Task: estimate the r²SCAN with HSE06 band edges result for a lead atom occupying a magnesium lattice site in rock salt magnesium oxide (best-case growth conditions for incorporation, μ_Pb = 0 eV and μ_Mg = -3.45 eV with the elemental standard states as zero) (remark: an unsure finite-size correction; not checked against measurements).
Answer: E_f(q = +2, E_F = E_VBM) -1.90 eV

Q: What does HSE06 on r²SCAN geometries give for an In atom (bonded to 5 O; 3.95 Å from the defect) at an O vacancy holding one H (charge +1; as H on metal; the missing O was bonded to 2 Ga and 1 Zn; nearest metals Ga at 1.7 Å, Zn at 1.8 Å, Ga at 2.8 Å, Zn at 3.4 Å and Ga at 3.7 Å) in a-InGaZnO4 at a low density of 5.24 g/cm³ (remark: such values missed their lab check, which had only other elements; a learned potential made the glass; the structure isn't a minimum in HSE06; includes a lasting rearrangement of the glass; the sign means little, as η is near 1)?
A: The nuclear quadrupole interaction constant C_Q(¹¹⁵In) is -216 MHz.